Relaxed structures from a DFT study of a free-standing (101) film of 3 cation layers cut from monoclinic (P21/c) HfO2; bare

They can include metastable forms, forms that only their symmetry keeps from distorting, and reference structures, such as a clean host or a free molecule. Many lattices were held, and may come from another functional. Learned potentials proposed many of the starting structures, and made any amorphous part.

A film (6 Hf and 12 O atoms), relaxed in r2SCAN+rVV10:
18
Lattice="5.1829 0 0 0 7.8778 0 0 0 19.1" pbc="T T F"
O 4.602 6.426 7.002
O 1.509 1.362 7.378
O 3.719 3.379 7.647
Hf 4.986 4.839 8.047
Hf 0.392 7.817 8.057
O 1.477 6.188 8.568
Hf 2.612 2.266 8.788
O 3.904 0.563 9.105
O 1.035 3.548 9.325
O 4.143 5.4 9.775
O 1.274 0.506 9.995
Hf 2.566 6.681 10.313
O 3.701 2.759 10.533
Hf 4.785 1.13 11.043
Hf 0.192 4.108 11.053
O 1.459 5.568 11.454
O 3.669 7.586 11.723
O 0.576 2.521 12.098

A film (6 Hf and 12 O atoms), relaxed in r2SCAN+rVV10:
18
Lattice="5.1829 0 0 0 7.8778 0 0 0 18.4" pbc="T T F"
O 1.4 0.503 6.979
O 3.129 3.129 6.979
O 4.855 5.755 6.979
Hf 2.264 1.816 8.109
Hf 3.991 4.443 8.108
Hf 0.538 7.068 8.108
O 3.99 0.504 8.674
O 0.536 3.13 8.674
O 2.265 5.755 8.673
O 1.399 0.504 9.726
O 3.127 3.13 9.726
O 4.856 5.755 9.727
Hf 4.855 1.817 10.291
Hf 1.399 4.443 10.292
Hf 3.129 7.068 10.292
O 3.991 0.504 11.421
O 0.537 3.129 11.421
O 2.265 5.755 11.42
